Simulation summary

Compound & Symmetry & Case & Functional & Remark & Result \\
\hline
β-Ge$_{3}$N$_{4}$ & #176 & biaxially strained by +3% in the (0001) plane & r2SCAN & doubtful & m$_{h}$* (harmonic average over directions) 2.466 m_e \\
In$_{2}$GaAl$_{3}$N$_{6}$ & #8 & - & HSE06@PBE & - & calculated E$_{g}$ (direct) 2.709 eV \\
TiSiC2 & R3m & - & GLLB-SC & - & calculated band gap 2.35 eV \\
Pd4GeSi3 & Pm & - & PET-OMat-S (machine-learned potential) & without LO-TO splitting & ω$_{max}$(Γ) 352 1/cm \\
ScGa$_{3}$C$_{3}$ & #187 & constrained to the ScIn$_{3}$C$_{3}$ lattice & PBEsol & without LO-TO splitting & ω$_{max}$(Γ) 493 1/cm \\
TeMoO6 & P4/mmm & - & SevenNet-0 (machine-learned potential) & without LO-TO splitting & ω$_{max}$(Γ) 805 1/cm \\
ordered Al$_{1.5}$In$_{0.5}$O$_{3}$ & #146 & - & PBEsol & - & crystal density 5.116 g/cm3; average nearest-neighbor distance 1.898 Å; cell parameter a 4.963 Å; cell length c 13.32 Å; ⟨d$_{NN}$⟩ (In site, 6-fold coordination) 2.172 Å \\
ordered Ge$_{0.625}$Si$_{0.375}$ & #25 & +1.5% strain along [100], no Poisson relaxation & PBEsol & - & calculated E$_{g}$ (direct) 0.444 eV \\